Calculated properties

| Crystal | Symmetry | Case | Theory | Remark | Result |
|---|---|---|---|---|---|
| double perovskite Ca3TeO6 | - | interstitial calcium (Ca_i), optimal growth conditions for forming the defect | r²SCAN with HSE06 band edges | further charges may be stable | defect formation energy at mid-gap 4.33 eV |
| ScInSe2 | R3m | selenium vacancy (V_Se), site at 0 0 0.6, multiplicity 3, Wyckoff letter a | r²SCAN+rVV10 with HSE06 band edges | further charges may be stable | (+/2+) charge transition level above the VBM 0.39 eV; (+/2+) charge transition level below the CBM 0.01 eV; (0/+) charge transition level above the VBM 0.39 eV; (0/+) charge transition level below the CBM 0.00 eV |
| zinc-blende GaAs | - | arsenic-site nitrogen (N_As), optimal growth conditions for forming the defect | r²SCAN with HSE06 band edges | - | ΔE_f(q = 0) with the Fermi energy at the VBM 1.68 eV; ΔE_f(q = -1) with the Fermi energy at the VBM 3.09 eV; ΔE_f(q = -2) with the Fermi energy at the VBM 4.93 eV |
| Ta2CN | P4/mmm | - | r²SCAN | - | formation energy from the elements -0.8 eV/atom |